formula, symmetry, case, method, remark, result, lab value
EuZnSbF (1 0 1), "P4/nmm, no. 129", slab thickness = 7.7 Å, PBEsol, -, surface energy per unit area 0.59 J/m^2, -
BaP2O4H4, "Ccce, no. 68", "F_O defect, 1 out of 16", r2SCAN0, doubtful, computed max. energy gap near EF 4.123 eV, -
Pt2CuZn, I4/mmm, "(100) surface, 9.9 Å film", HSE06, -, N(E) within ~0.2 eV of EF 0.260 states/eV per atom, -
TiPd7Cu4, "P-3m1, no. 164", -, EAM (force field), -, min. optical phonon freq. at Γ (imag. as negative) 46.28 cm-1, -
Sr6MgAg (1 0 0), "I4/mmm, no. 139", slab thickness = 8.6 Å, HSE06, -, computed band-gap energy 0.00 eV, -
HfNb2Mo8, "C2/m, no. 12", "Pb_Nb defect, 16.7% Pb doping", r²SCAN, -, unit-cell parameter a 16.42 angstrom; cell length b 3.203 angstrom; unit-cell edge length c 7.180 angstrom; avg. dopant–NN distance (14 neighbors) 2.997 angstrom; relative change in mean atomic volume 0.917 %, -
rock-salt AgCl, Fm-3m, -, HSE06, -, computed max. energy gap near EF 2.412 eV; computed E_gap (HOMO-LUMO) 2.412 eV, band gap 3.2 eV (298 K)
PtS2, -, sheet, HSEsol, -, conduction band minimum below the vacuum level 4.42 eV, -